Calculated properties

Calculations on the recoil ejection of F from the surface of α-Al2O3(0001), initially bare, with O replaced by 2 F at 0.7 per nm² (F recoil perpendicular to and away from the surface, site 2.33 Å below the outermost atom, 3 F–Al surface bonds, cell area 1.37 nm², 0 K) with r²SCAN yield a ⟨d(F-Al)⟩ to the surface before the kick of 1.94 Å, a pre-recoil Bader charge QB of the F that receives the kick of -0.91 e and an average QTAIM charge of the Al atoms directly bonded to it before the impulse of 2.50 e.
Calculations on a shorted capacitor of polar (Pca21) HfO2 (001) between Ti-ended TiN(111) electrodes (8 cation planes thick, rock-salt TiN strained to fit the film, abrupt single-domain model, polarization counted from cubic fluorite, with 1/2 O removed and 1/2 N added for each outermost cation at its top interface, polarized toward the top interface) with TASK on r2SCAN+rVV10 geometries (remark: the same calculation in HSE06 missed its lab check; a band edge is near the Fermi level in r2SCAN+rVV10, so carriers may spill into the film; electrons in the film probably pin an interface's barrier) yield an electron barrier height for polarization directed away from the interface of 1.39 eV, an n-type SBH (polarization into the interface) of 0.26 eV, a Schottky barrier for holes ΦBp (P away from the contact) of 4.41 eV and an EF − EV at the interface that the polarisation points towards of 5.54 eV.